Relaxed structures from a DFT study of one Cl atom on free-standing monolayer h-BN with a four-atom hole (one B and its three neighbours)

They can include metastable forms, forms that only their symmetry keeps from distorting, and reference structures, such as a clean host or a free molecule. Many lattices were held, and may come from another functional. Learned potentials proposed many of the starting structures, and made any amorphous part.

A sheet (35 B, 1 Cl and 33 N atoms, net moment 1 μB), relaxed in r2SCAN+rVV10:
69
Lattice="14.9898 0 0 -7.4949 12.9816 0 0 0 14" pbc="T T F"
N 6.204 3.582 6.448
N 8.734 3.603 6.405
N 11.259 3.616 6.391
B -2.472 4.338 6.413
B 7.467 4.311 6.415
B 9.994 4.327 6.383
N -2.485 5.783 6.405
N 7.487 5.762 6.402
N 9.996 5.771 6.369
B -3.736 6.497 6.388
B -1.235 6.512 6.447
B 8.744 6.49 6.38
N -3.73 7.94 6.403
N 8.761 7.942 6.387
B -4.976 8.67 6.409
B -2.474 8.658 6.445
N -4.96 10.104 6.447
B 7.477 0.006 6.524
N 2.197 1.269 6.509
N 4.888 1.413 6.492
N 7.467 1.445 6.483
N 10.03 1.46 6.501
B 0.927 2.118 6.505
B 3.553 2.053 6.497
B 6.17 2.138 6.472
B -0.98 2.205 6.516
B 8.737 2.164 6.458
B 11.306 2.19 6.463
N 3.667 3.528 6.491
N -1.224 3.637 6.453
N 1.194 3.586 6.495
B 2.443 4.286 6.5
B 4.936 4.275 6.472
B 0.005 4.375 6.467
N 4.984 5.745 6.482
N 0.014 5.81 6.468
N 2.493 5.755 6.515
B 1.266 6.508 6.513
B 3.742 6.474 6.522
B 6.242 6.484 6.455
N -1.223 7.95 6.47
N 6.278 7.957 6.497
B 0.026 8.671 6.528
B 7.548 8.695 6.46
N -2.46 10.091 6.468
B -3.705 10.801 6.464
B -1.227 10.826 6.513
B -6.078 11.023 6.513
N -3.793 12.225 6.494
N -1.265 12.265 6.516
B -5.192 12.735 6.503
B -2.561 12.957 6.5
B 9.999 0.028 6.604
N 12.624 1.485 6.567
N 3.772 7.935 6.577
N 1.282 7.957 6.552
B 5.022 8.647 6.6
B 2.529 8.67 6.606
N 0.035 10.115 6.553
N 7.598 10.189 6.565
B 1.277 10.838 6.607
N 1.262 12.282 6.58
N 2.545 10.125 6.67
N 5.047 10.109 6.768
B 3.786 10.842 6.765
N 3.781 12.298 6.774
B 12.424 0.148 6.876
B 6.338 10.689 6.871
Cl 6.471 12.389 7.631

A sheet (35 B, 1 Cl and 33 N atoms, net moment 1 μB), relaxed in r2SCAN+rVV10:
69
Lattice="14.9898 0 0 -7.4949 12.9816 0 0 0 14" pbc="T T F"
B 7.502 0.018 6.048
B 10.029 0.022 6.041
B 12.536 0.006 5.967
N 12.678 1.434 5.987
N 7.495 1.46 6.04
N 10.059 1.462 6.012
B -1.01 2.185 6.013
B 8.773 2.175 6.024
B 11.348 2.162 6.003
N -1.21 3.619 6.021
N 8.759 3.618 6.021
N 11.285 3.606 6.002
B -2.465 4.335 6.008
B 7.497 4.337 6.043
B 10.018 4.335 6.008
B 0.016 4.367 6.047
N -2.475 5.784 6.008
N 7.507 5.789 6.05
N 10.009 5.786 6.005
B -3.728 6.508 6.002
B -1.229 6.513 6.029
B 8.756 6.522 6.023
N -3.728 7.953 6.002
N -1.223 7.953 6.031
N 8.759 7.982 6.024
B -4.977 8.688 6.015
B -2.474 8.669 6.015
N -4.969 10.13 6.029
N -2.466 10.11 6.02
B -3.71 10.82 6.032
B -1.223 10.839 6.039
N -1.253 12.281 6.046
B 4.963 0.002 6.056
N 2.257 1.309 6.081
N 4.925 1.437 6.065
B 0.999 2.139 6.058
B 3.608 2.09 6.077
B 6.211 2.163 6.055
N 1.224 3.586 6.066
N 3.702 3.557 6.085
N 6.234 3.607 6.06
B 2.479 4.308 6.085
B 4.973 4.31 6.083
N 0.023 5.799 6.052
N 2.511 5.768 6.097
N 5.007 5.773 6.103
B 1.276 6.512 6.082
B 3.763 6.502 6.112
B 6.264 6.526 6.097
N 1.281 7.956 6.093
N 3.782 7.956 6.138
N 6.291 7.992 6.141
B 0.03 8.677 6.06
B 2.533 8.679 6.13
B 7.541 8.765 6.101
N 0.032 10.122 6.056
N 2.538 10.124 6.133
B 1.284 10.843 6.079
B -6.114 11.014 6.128
N -3.783 12.257 6.062
N 1.275 12.288 6.059
N 3.798 12.285 6.053
B -5.15 12.782 6.095
B 5.034 8.695 6.194
N 7.581 10.268 6.196
B 3.792 10.842 6.183
N 5.044 10.14 6.325
B 6.299 10.844 6.589
Cl 6.366 11.987 8.033
